Simulation summary

Compound; Symmetry; Functional; Theoretical band gap [eV]
Si2N2O; Cmc21; GAM; 5.08